wurtzite AlN in P63mc, Zr on Al's site next to interstitial N, charge +1, spin 1/2, about C1 symmetry, nucleus: Zr with 6 N at 2.03 to 2.66 Å, part of the defect, 2.06 Å from the atom with the most spin / HSE06 hybrid DFT (remark: the isotropic part is numerically unsure by about 3 MHz; the isotropic part lacks core polarization) / ⁹¹Zr principal hyperfine coupling constant of smallest magnitude 4.43 MHz / intermediate-magnitude principal value of the ⁹¹Zr hyperfine tensor 11.1 MHz / A(⁹¹Zr) principal value (largest in magnitude) 12.2 MHz
Sn impurity in the Σ19 (116)[1-10] symmetric tilt boundary of bcc molybdenum, Mo-site substitution, solute areal density 1.63 nm⁻² / r2SCAN meta-GGA / minimum Sn-Mo distance 2.74 angstrom / Sn solute Bader net charge -0.12 e / GB expansion along the plane normal, referenced to the clean GB 0.05 angstrom
Rh(Me-amd)(CO)2 + CH3OH → RhH(Me-amd)(CH3O)(CO)2 (oxidative addition, gas phase), Me-amd: N,N'-dimethylacetamidinate / ωB97X-D3(BJ) / atomic charge of Rh in the first reactant from Hirshfeld population analysis 0.22 e / length of the oxygen–hydrogen bond that reacts in the second reactant 0.96 angstrom / Mayer bond order in reactant 2 of the O–H bond involved in the reaction 0.98 / q(O) (Hirshfeld, second reactant) -0.26 e
gas-phase electron-impact dissociative ionization MoCl5(SH) + e⁻ → MoCl4(SH)⁺ (weakly bound complex) + Cl + 2e⁻ / CCSD(T)//ωB97X-D3(BJ) (remark: not checked against measurements; some of this molecule's thresholds have a large triples correction) / 0 K thermochemical threshold energy 9.14 eV
C on O's site with added H near the interface of amorphous Al2O3 on amorphous InGaZn4O7, 0.3 Å into the amorphous Al2O3 from interface 1 / HSE06 hybrid DFT (remark: one site in one model; includes a wider rearrangement of the stack; its depth differs with its charge; the passivant doesn't stay bonded at the defect; a nearby site is lower; a lower state of another sort isn't counted; an unsure charge correction; not checked against measurements) / detachment energy of hydrogen as a free atom when the Fermi level lies at the valence band edge of amorphous InGaZn4O7 4.84 eV / detachment energy of hydrogen as a free atom when the Fermi level lies at midgap of amorphous InGaZn4O7 3.60 eV
(V_N + H) near the interface of GaN(0001) with overlying Al2O3, Al2O3/GaN interface 1, gallium-polar (0001) orientation of the GaN, 1.5 Å into the GaN / HISS (remark: one site in one model; a metastable level in HSE06; the passivant doesn't stay bonded at the defect; includes a wider rearrangement of the stack; its depth differs with its charge; the same calculation in HSE06 missed its lab check) / +4/+3 trap level above the GaN valence band edge 3.20 eV / +3/+2 trap level above the GaN valence band edge 0.79 eV / +2/+1 trap level above the GaN valence band edge 3.99 eV
3C-SiC in F-43m, Cr at the Si position, 3C polytype, charge 0, spin 1, about Td symmetry, nucleus: Si with 4 C at 1.88 to 1.89 Å, 3.09 Å from the atom with the most spin, mean of 12 alike / r²SCAN on HSE06 geometries / spin-up minus spin-down electron count in the atom's Voronoi cell 0.011 electrons
amorphous In-Ga-Zn-O (In:Ga:Zn = 1:4:1), O atom (bonded to 2 Ga and 1 Zn; 2.94 Å from the defect) at an O vacancy holding one H (charge -1; as H on metal; the missing O was bonded to 1 In, 2 Ga and 1 Zn; nearest metals Zn at 2.1 Å, In at 2.2 Å, Ga at 2.2 Å, Ga at 2.8 Å and Zn at 3.1 Å) / r2SCAN meta-GGA (remark: such values missed their lab check; a learned potential made the glass; it may ionize in a larger cell; metals trap two of the electrons, and in HSE06 such forms are almost never as stable as charge +1) / C_Q (e²qQ/h) of ¹⁷O 4.83 MHz / quadrupolar asymmetry 0.47
gas-phase formation of PtClF5 and BCl2F from PtF6 and BCl3 via ligand exchange / r²SCAN-D4//ωB97X-D3(BJ) (remark: not checked against measurements; strong spin-orbit coupling is left out) / enthalpy of the activated complex at 298 K relative to the separated-reactant asymptote (triplet route, elementary step 2 of 2) 2.2 kJ/mol
gaseous GeH2MeCl, name: chloro(methyl)germane / binary-encounter-Bethe (BEB) theory on G0W0 levels//ωB97X-D3(BJ) (remark: not checked against measurements) / total electron impact ionisation cross-section at 12 eV 0.187 Å² / total electron impact ionisation cross-section at 15 eV 1.50 Å² / total electron impact ionisation cross-section at 20 eV 4.28 Å² / total electron impact ionisation cross-section at 30 eV 7.98 Å² / total electron impact ionisation cross-section at 50 eV 10.6 Å² / total electron impact ionisation cross-section at 70 eV 10.9 Å²
(110)-oriented InP with a clean surface, etch step CH2F2(g) → CH2F (on 1 P) + F (on 1 In) (CH2F2 breaking its C-F bond), 1.47 nm² slab cell / ωB97M-V//r²SCAN+rVV10 (remark: not checked against measurements) / reactant adsorption energy before reaction (negative means binding) -0.43 eV / ΔE_rxn (separated reactants → product) -1.07 eV
defect complex of an O vacancy and 2 N substituted for 2 adjoining O in the vicinity of the a-SiO2–a-InGaZnO4 interface (structural model 2), 0.5 Å from interface 2 on the amorphous InGaZnO4 side / HISS (remark: one site in one model; involves a charge at which two N have bonded as N2 or its anion; the defect moves or rebonds away from this site; a nearby site is lower; a lower state of another sort isn't counted; includes a wider rearrangement of the stack; an unsure charge correction; the same calculation in HSE06 missed its lab check) / Et − Ev (+5/+3), a-InGaZnO4 1.96 eV
single Co atom adsorbed at an A-type, square-microfaceted step of Os(0001) / transition-state theory on PBEsol with r²SCAN+rVV10's prefactor (remark: the same calculation in r2SCAN+rVV10 missed its lab check on barriers) / k_edge per path for hopping along the step foot (T = 25 °C) 2.1e-07 s⁻¹ / k_edge per path for hopping along the step foot (T = 100 °C) 0.0017 s⁻¹ / k_edge per path for hopping along the step foot (T = 250 °C) 52 s⁻¹ / k_edge per path for hopping along the step foot (T = 400 °C) 16000 s⁻¹
α-quartz SiO2 in P3221, complex formed by P at the Si position and H at an interstitial site, total spin moment of 1 μB in the +1 charge state and 0 μB in the 0 charge state, with a metastable structure in the +1 charge state / HSE06 hybrid DFT (remark: one charge is never the lowest (negative U); such energies were too low in their lab check) / classical (Franck-Condon) emission energy for radiative electron capture at charge +1 1.41 eV / Franck-Condon photoionization energy for hole release from charge +1 6.42 eV
breaking of the Si-Si bond by HF in aqueous solution (SiGe modeled as the cluster SiF3-Si(SiH3)2GeH3), 3 extra explicit H2O, [etchant] = 1 M, associative pathway / ωB97M-V/SMD//B3LYP-D4 (remark: this method missed its lab check) / G_rel of the reactant complex (RC) at 25 °C, with the infinitely separated reactants set to zero 28.3 kJ/mol / G(first intermediate, adduct) − G(separated reactants) at 25 °C 5.8 kJ/mol / G(TS2) − ΣG(isolated reactants) for the Si–O bond-forming step at 25 °C 43.8 kJ/mol / ΔG of the second intermediate vs. separated reactants (adduct, 25 °C) 29.8 kJ/mol / Gibbs energy of the third transition state relative to the separated reactants (Si-Si breaks and H transfer, 25 °C) 87.5 kJ/mol / relative Gibbs energy of the post-reaction complex (25 °C, separated reactants as zero) -89.9 kJ/mol
pyridine adsorbed on bare tetragonal SrTiO3(001), TiO2-ended, molecular adsorption, coverage 0.83 nm⁻² / r²SCAN+rVV10 (remark: the real surface's reconstruction is left out) / substrate deformation energy E_def,sub 0.14 eV / deformation energy of the adsorbate 0.03 eV / adsorbate-slab interaction energy, excluding deformation energies -1.57 eV / adsorption energy contribution from nonlocal vdW correlation -0.27 eV
S-covered Nb(110) at a coverage of 4.3 S atoms/nm², starting from the clean surface, reaction 1/2 S2(g) → S(surface), 0.92 nm² slab cell / rev-vdW-DF2//r²SCAN+rVV10 (remark: r2SCAN+rVV10 missed its lab check) / mean energy change of the reaction on going from zero to this coverage -4.14 eV / mean energy change of the reaction on going from 3.3 nm⁻² to this coverage -4.10 eV
gas-phase formation of Ga(CH3)F2 and In(CH3)2F from GaF3 and In(CH3)3 via ligand exchange / collision theory for hard spheres 5 Å across (remark: not checked against measurements; no saddle was found, and the real rate may be far lower; the pair may be trapped as a complex) / upper limit to log₁₀ k at 100 °C (high-pressure limit, k in cm³ molecule⁻¹ s⁻¹) -9.6 / upper limit to log₁₀ k at 200 °C (high-pressure limit, k in cm³ molecule⁻¹ s⁻¹) -9.5 / upper limit to log₁₀ k at 300 °C (high-pressure limit, k in cm³ molecule⁻¹ s⁻¹) -9.5 / upper limit to log₁₀ k at 400 °C (high-pressure limit, k in cm³ molecule⁻¹ s⁻¹) -9.5
a Si dangling bond (backed by two Si and one O) near the interface of Al-doped HfO2/SiO2 on Si(001), 0.4 Å into the Si from interface 4, the lower (001) face of Si against SiO2, total charge 0, reaction: Si• + H2 → Si-H + H / r2SCAN meta-GGA (remark: one path at one site in one model; the released atom ends up bonded, not free; an end point may not be fully relaxed; more than one step, with one saddle converged; the same calculation in HSE06 missed its lab check) / ETS − E(DB⁰) − E(H2, gas) 0.95 eV
cubic hafnium carbide (HfC) in Fm-3m, Li at the Hf position / optB86b-vdW on r²SCAN geometries (remark: not checked against measurements) / defect formation energy of dissolved Li, chemical potentials fixed by bulk Li and bulk Hf 6.11 eV
monoclinic HfO2, complex formed by La at the Hf position and W at the Hf position, charge +2, spin 1/2, about C1 symmetry, nucleus: Hf with 7 O at 2.01 to 2.56 Å, 2.56 Å from the atom with the most spin / PBEsol on HSE06 geometries / spin-up minus spin-down electron count in the atom's Voronoi cell -0.009 electrons
hydroxylated hexagonal La2O3(0001) (10.0 OH/nm²), surface O atom (bonded to 5 La; 3.3 Å below the adsorbate-free surface's top heavy atom) beside reacted F2 (split into 2 × F (on La)), surface concentration Γ = 0.83 nm⁻² / r²SCAN on r²SCAN+rVV10 geometries (remark: one of several forms of this termination; the surface is metastable, as it has a lower form; other products may be lower) / ground-state Bader charge of O -1.41 e
[Cr(H2PO4)2(H2O)4]+ (solvent: water), octahedral, quartet, ligand bound by 2 phosphoryl O, protonated at phosphoryl O ×4; ligand, in any protonation state: phosphate / ωB97M-V/SMD//B3LYP-D4 with 12 explicit outer waters / total charge on the outer waters from IAO population analysis 0.57 e
(0001)-oriented wurtzite Al0.67Sc0.33N between short-circuited titanium-terminated TiN(111) electrodes, 8 cation planes thick, ordered alloy with zigzag chains of the rarer cation, rock-salt TiN strained to fit the film, single domain, with 1/3 F added for each outermost cation at its top interface / RPBE on r²SCAN+rVV10 geometries (remark: not checked against measurements; the electrode is strained by up to 5.6%; an interface reacted; a band edge is near the Fermi level in r2SCAN+rVV10, so carriers may spill into the film) / shift in the average of the top and bottom electron barriers on switching the polarization from down to up -0.10 eV
orthorhombic Si2CN4 in Aea2, Gd at the C position / r2SCAN meta-GGA / Bader charge on Gd for defect charge state q = +3 2.00 e / Bader charge on Gd for defect charge state q = +2 2.02 e / Bader charge on Gd for defect charge state q = +1 1.97 e / Bader charge on Gd for defect charge state q = 0 1.93 e / Bader charge on Gd for defect charge state q = -1 1.97 e
SiO2 on GaN(1-100), N atom (bonded to 1 Si at 1.78 Å and 3 Ga at 1.89 to 1.99 Å; 1.9 Å from the defect's centre; 0.9 Å into the GaN from the interface) at a Ga dangling bond (backed by three N) (charge +1; 1.0 Å into the GaN from the interface) in a stack / PBEsol ΔSCF on HSE06 geometries (remark: atoms' shifts narrowly missed their lab check; one small model of the interface) / EB(N 1s, with defect) − EB(N 1s, same atom without defect) 1.02 eV / N 1s initial-state shift referenced to the same atom without the defect 1.13 eV / final-state (screening) contribution to the N 1s binding energy shift relative to the same atom in the defect-free structure -0.11 eV
B-Nb2O5 in C2/c, Co at an interstitial site / HSE06 hybrid DFT (remark: a lower state may be missing; less sure for a partly filled d or f shell; the host's gap is unsure; this method missed its lab check) / trap level Et − Ev (4+/3+) 0.68 eV / trap depth Ec − Et (4+/3+) 3.40 eV / trap level Et − Ev (3+/2+) 1.69 eV / trap depth Ec − Et (3+/2+) 2.39 eV / trap level Et − Ev (2+/1+) 3.63 eV / trap depth Ec − Et (2+/1+) 0.46 eV
TiN in Fm-3m, free-standing 1.06 nm thick (100) film, 5 atomic layers, with 5.6 H atoms/nm² adsorbed in an ordered layer on the top face, 300 K, current along [001] / RPBE on rescaled r²SCAN geometries (remark: not checked against measurements) / width-normalized ballistic conductance at ΔEF = -0.2 eV 12.3 G₀/nm / width-normalized ballistic conductance at ΔEF = -0.1 eV 12.8 G₀/nm / width-normalized ballistic conductance at ΔEF = +0.1 eV 14.7 G₀/nm / width-normalized ballistic conductance at ΔEF = +0.2 eV 15.2 G₀/nm
adsorbed CH3CH2I on Rh(111) (cyclopentadienyl precoverage 1.9 nm⁻²), slab cell with a surface area of 1.57 nm² / r²SCAN+rVV10//rev-vdW-DF2 (remark: the same calculation in rev-vdW-DF2 missed its lab check on clean surfaces; the slab's lower magnetic state isn't used; the clean surface's cell may differ in width) / ΔΔE_ads vs. clean surface (positive = weaker binding) 0.22 eV
Sr and Hf co-doped wurtzite AlN (12.5% and 12.5% of cation sites, respectively), cell and ions relaxed to zero stress, single Al36Sr6Hf6N48 SQS cell / r²SCAN+rVV10 (remark: not checked against measurements) / a 3.272 angstrom / c lattice parameter 5.161 angstrom
trigonal Ni-Al compound Ni2Al3 in P-3m1, He_{i} migration, rate-limiting saddle for diffusion confined to the (001) plane, He bonded to 2 Al and 2 Ni, with host Al atoms pushed off their ideal sites / r2SCAN meta-GGA (remark: rough, from a coarse k-mesh) / relaxation volume ΔV_rel 9.5 Å³
a-InGaZnO4 with 6.9 surface OH sites per nm², band of the Ga-O stretch of O bonded to Ga and Si (one mode per cell) at the reacting site after the step O-SiH2(NEt2)* + H2O → O-SiH2(OH)* + HNEt2 (earlier: SiH2(NEt2)2 binds at O-H and loses NEt2 as HNEt2), 1.2 nm² per periodic cell / DFT (PBEsol) (remark: not checked against measurements; one small patch, and a learned potential made the glass; the product may have lower forms) / infrared band strength per cell for out-of-plane polarisation 3.0 km/mol